With r2SCAN+SOC, we obtain for the LaIrSn (101̄0) surface in P6̄2m, No. 189 (12.9 Å film) (remark: doubtful: it includes the strain energy of another functional's geometry) a surface energy of 1.17 J/m².
With DFT-r2SCAN, we obtain for the YSc₄ (110) surface in I4/m, No. 87 (15.5 Å film) a surface energy of 1.31 J/m².